At the r2SCAN level, Na$_3$Ce$_2$HfS$_6$ (C2/m, #12) shows a resistivity times mean free path along worst axis of 80.4 ×10⁻¹⁶ Ω m².

According to r2SCAN, Y$_4$GaSeS$_2$ (P2/m, #10) has a width of hyperbolic range of 0.00 eV and a mean interband ε2 from 800 to 2500 nm of 17.

According to r2SCAN, RhPd$_5$ (Cmmm, #65) has a formation energy of 0.04 eV/atom.

At the r2SCAN+rVV10 level, Ag2TeSeS2 (Cc) shows a bulk over shear modulus of 2.78, a longitudinal sound speed of 2.53 km/s, a transverse sound speed of 1.25 km/s, a mean sound speed of 1.40 km/s, a Debye temperature of 146 K and a minimum lattice thermal conductivity of 0.34 W/(m K).

At the r2SCAN level, Hf$_2$Al$_6$Ge (C2/m, #12) shows a unscreened plasma energy of free electrons of 4.62 eV, a least unscreened plasma energy over polarisations of 3.77 eV, a lowest plasmon of 16.93 eV, a plasmonic quality −ε1/ε2 at 633 nm of 0.08, a sunlight absorbed by an opaque piece of 34 % and a daylight through a 10 nm film of 13 %.

According to r2SCAN, iron germanide (Pnma, #62) has a reflectance (450 nm) of 48 %, a reflectance (550 nm) of 50 %, a reflectance (633 nm) of 54 % and a reflectance (650 nm) of 54 %.

At the r2SCAN+rVV10 level, the 119Sn Mössbauer spectrum of Rb3Sc3SnSe8 (R-3m) shows an isomer shift against CaSnO3 or SnO2 (Sn) of 1.38 mm/s, a quadrupole splitting (Sn) of 0.14 mm/s, a field gradient Vzz (Sn) of -1.64 ×10²¹ V/m² and a field gradient's asymmetry (Sn) of 0.00.

At the r2SCAN level, UNiRuPt (Pmmm, #47) shows a mean Bader charge (U) of 1.40 e, a mean Bader charge (Ni) of -0.09 e, a mean Bader charge (Ru) of -0.37 e and a mean Bader charge (Pt) of -0.94 e.

According to r2SCAN, Sc$_2$Zn$_{15}$In$_2$ (R$\bar{3}$m, #166) has a resistivity times mean free path along worst axis of 23.0 ×10⁻¹⁶ Ω m².

At the r2SCAN level, Y$_2$PdPt (Pmn2$_1$, #31) shows a states at the Fermi level per eV per atom of its element (Y 4d) of 0.78, a states at the Fermi level per eV per atom of its element (Pd 4d) of 0.095 and a states at the Fermi level per eV per atom of its element (Pt 5d) of 0.11.

At the r2SCAN level, FeAl$_2$B$_2$ (P4/mbm, #127) shows a field gradient Vzz (B) of 1.13 ×10²¹ V/m², a field gradient's asymmetry (B) of 0.73, a quadrupole coupling size (B) of 1.11 MHz and a highest NQR line (B) of 0.601 MHz.

At the r2SCAN+U level, Zn2NiAsO6 (C2/c) shows a nearest neighbours (As–O) of 1.77 Å, a nearest neighbours (Ni–O) of 1.88 Å and a nearest neighbours (Zn–O) of 1.92 Å.

According to r2SCAN+rVV10 shifted to the HSE06 gap, Cs$_4$AgIBr$_2$ (P2/m, #10) has a refractive index at 589 nm (along a) of 1.94, a refractive index at 589 nm (perpendicular to the ab plane) of 1.96 and a refractive index at 589 nm (along b) of 2.03.

According to r2SCAN+rVV10, C$_{16}$H$_4$N$_2$S$_2$F$_6$ (P$\bar{1}$, #2) has an electrons per atom (filled shells, S 3p) of 3.8, a band centre from the valence band top (filled shells, S 3p) of -3.83 eV, an electrons per atom (filled shells, F 2p) of 5.2 and a band centre from the valence band top (filled shells, F 2p) of -6.73 eV.

According to r2SCAN+U, Ca$_2$CrVO$_7$ (Cm, #8) has a mean Bader basin volume (Ca) of 12.6 Å³, a mean Bader basin volume (Cr) of 7.5 Å³, a mean Bader basin volume (V) of 7.5 Å³ and a mean Bader basin volume (O) of 17.2 Å³.

At the r2SCAN level, Na$_4$MnPu$_3$S$_8$ (R$\bar{3}$m, #166) shows a formation energy of -1.74 eV/atom.